When the (11-20) surface plane of Bi2HgRb2Cs2 (space group R-3m, #166) (12.7 Å film) is calculated with GGA-PBEsol, the electron affinity χ is 2.28 eV.

When the (110) surface plane of AlNi2Mo (space group P4/mmm, #123) (3.8 Å film) is calculated with WC, the E_vac − EF is 4.23 eV.

When Sn substituting for Bi in Gd6FeBi2 (space group P-62m) (1 in 6) is calculated with PBEsol+DMFT, the largest screened d-shell local moment in the paramagnetic phase is 0.575 μB and the highest instantaneous on-site magnetic moment of the d electrons is 1.968 μB.

When BeZn8Te9 (space group Cm) (close pair) is calculated with r2SCAN+SOC (remark: doubtful: it includes the strain energy of another functional's geometry), the pair association energy (negative favors association) is -0.004 eV.

We ran PET-OMat-S (machine-learned potential) on Al9Rh5Cu (space group R3, #146) and found that its volume is 15.6 Å³/atom.

When Mn substituting for Sn in RuSn2 (space group I4/mcm) (1 in 16) is calculated with r2SCAN+rVV10, the DOS within ~0.4 eV of EF is 0.615 states/eV per atom, the spin polarization around the Fermi energy is 4.94 %, the net μ_spin per cell is 3.622 μB and the maximum spin magnetic moment on a single atom is 4.191 μB.

We ran r²SCAN on an Ag_In center in InTi2 (space group I4/mmm, #139) (1 in 9) and found that its substitutional energy is 0.67 eV.

When Te substituting for S in NaHS (space group R3m) (1 in 12) is calculated with r²SCAN, the substitutional energy is 1.28 eV.

We ran GGA-PBEsol on the (100) surface plane of Pd3Co (space group I4/mmm, #139) (3.8 Å film) and found that its average nearest-neighbor distance ⟨dNN⟩ is 2.511 Å, its film thickness (nucleus to nucleus) is 2.417 Å and its minimum nearest-neighbour distance is 2.477 Å.

When the (100) surface plane of Al4Ga2La (space group Cmmm, #65) (4.2 Å film) is calculated with GGA-PBEsol (remark: doubtful), the DOS within ~0.2 eV of EF is 0.450 states/eV per atom.

We ran HSE06 on the (110) surface plane of Al2CuCo3 (space group P4mm, #99) (3.9 Å film) and found that its total magnetic moment per atom is 0.88 μB/atom.

We ran r²SCAN on a neutral Zr_Sc center (5-fold site) in ZrSc3Sb2 (space group P-4m2, #115) (24-atom cell) and found that its DOS within ~0.4 eV of EF is 0.786 states/eV per atom.